According to DFT-HSE06, the potassium hafnium oxide K4Hf5O12 in P-3m1 has a calculated band gap of 4.79 eV.